First-principles data

C17H14ClCuN5O2 in P-1, No. 2
functional: r2SCAN+rVV10
nearest neighbours (Cu–N): 1.95 Å
nearest neighbours (Cu–Cl): 2.25 Å